Simulation summary

## interstitial O near the interface of amorphous HfO2 on monolayer WS2, 0.1 Å into the monolayer WS2 from interface 1, bonded to 1 S at charge 0, bonded to 1 H + 1 Hf at charge -2
HSE06+D3(BJ) results
remark: one site in one model; a metastable level; the defect moves or rebonds away from this site; this method missed its lab check; includes rebonding
vertical level for charge -1 → -2 above the VBM of monolayer WS$_{2}$: 2.14 eV
structural relaxation energy after vertical charging, q = -1 to q = -2: 1.84 eV
ΔQ (-1/-2): 8.3 amu^½ Å